{"compound": "tetragonal perovskite SRO", "space_group": "I4/mcm, tetragonal", "method": "PBE", "net magnetic moment [μB per atom]": 0.31, "lab value": "SrRuO3 (Pnma): saturation moment per atom 0.32 μB"}
{"compound": "MoTe₄V", "space_group": "P-6m2, hexagonal", "system": "(0001) in-plane biaxial strain of -0.75%", "method": "rev-vdW-DF2", "net magnetic moment [μB per atom]": 0.15}
{"compound": "Y2Cr2O3S3", "space_group": "P-4m2", "system": "on the lattice of Y2Ti2O3S3", "method": "LDA", "remark": "doubtful", "net magnetic moment [μB per atom]": 0.58}
{"compound": "AlCoGaPd", "space_group": "P4mm, tetragonal", "method": "PBEsol", "net magnetic moment [μB per atom]": 0.12}